MgHo2Ge2 (P4/mbm), (301) face by r²SCAN → workfunction 3.7 eV
BaAg2GeS4 (I-42m) by r²SCAN+rVV10 → mass per unit volume 4.95 g/cm³, decomposition energy ΔEd (compound minus competing phases) -31 meV per atom, energy of cohesion 4.05 eV atom⁻¹ [experiment: density 4.93 g/cm³ (tetragonal, calculated from X-ray cell)]
SnTi3Ca4Si4O20 (P-1) by HSE → formation energy per atom -3.0 eV atom⁻¹
MnHfAs (Pnma) by r²SCAN+rVV10 → formation energy per atom -0.8 eV atom⁻¹
Cr8ZrMo7F48 (R-3) by r²SCAN+U → mass per unit volume 4.14 g/cm³, decomposition energy ΔEd (compound minus competing phases) 20 meV per atom, density of states at the Fermi level 0.13 per eV per atom
zinc phosphorus triselenide (C2/m) by r²SCAN+rVV10 (remark: no self-trapped carrier was found) → EST(h⁺) 0.00 eV
NbCs2SeBr5 (I4mm) by r²SCAN+rVV10 → mass per unit volume 4.59 g/cm³, decomposition energy ΔEd (compound minus competing phases) -1 meV per atom, energy of cohesion 3.56 eV atom⁻¹
InSc3S (Pnma), (101) face by r²SCAN+rVV10 → surface energy σ 1.2 J/m²
trinickel tellurate (R3) by r²SCAN+U → mass per unit volume 6.36 g/cm³, decomposition energy ΔEd (compound minus competing phases) -39 meV per atom
Cu3Pt4Mn (I4/mmm), neutral vacant Pt site (Va_Pt), Pt-rich by r²SCAN → defect formation energy 1.8 eV
Pd6MgSb (Fm-3m), (111) face by r²SCAN → surface energy σ 1.2 J/m²
magnesium zirconium trioxide (R3c) by G₀W₀@r²SCAN (with r²SCAN's spin-orbit coupling added) → calculated lowest direct energy gap at the G0W0 level including spin–orbit interaction 7.21 eV, calculated minimum direct gap minus fundamental gap from G0W0 with spin-orbit coupling 0.00 eV
Pr2SiP (Cmcm) by HSE (remark: 4f levels left out) → calculated E_gap 0.0 eV
Ni3Zr4As8 (P-4m2) by r²SCAN → net spin moment 0.0 Bohr magnetons per atom
Hf4SiC2 (Cmcm) by r²SCAN+rVV10 → atomic volume 15 Å³/atom
Ta2NbC2 (R-3m) by r²SCAN → formation energy per atom -0.7 eV atom⁻¹
cadmium metagermanate ilmenite by r²SCAN → energy separation to the next conduction band at the CBM 4.26 eV, minimum energy spacing between the highest and second-highest valence bands near the band edge 0.00 eV, minimum eigenvalue of the hole effective-mass tensor 2.30 m_e, effective hole mass mh* along the direction of largest mass 3.91 m_e, absolute VBM offset between spin channels 0.00 eV, separation ΔE between the top valence band and the next lower band at the hole band edge 0.34 eV
HfBeTe (Cmcm) by r²SCAN+rVV10 → lowest antisite pair formation energy 4.54 eV
Ga2CaAs2 (R-3m) by G₀W₀@r²SCAN (with r²SCAN's spin-orbit coupling added) → calculated lowest direct energy gap at the G0W0 level including spin–orbit interaction 0.56 eV, calculated minimum direct gap minus fundamental gap from G0W0 with spin-orbit coupling 0.02 eV
Pt2ZnAl (Fm-3m), (221) surface by r²SCAN → surface energy σ 1.4 J/m²
Gd(SH)S (P21/c) by r²SCAN+rVV10 → B0 56 GPa
orthorhombic heptachromium tricarbide, (102) face, nonmagnetic calculation by GGA-PBEsol → surface energy σ 3.4 J/m²
Y3C (Immm) by r²SCAN+D4 → shear modulus G 38 GPa, modulus of elasticity 94 GPa
NbInO3 (P1) by HSE → calculated Eg^dir 1.65 eV, mass per unit volume 5.64 g/cm³, decomposition energy ΔEd (compound minus competing phases) 71 meV per atom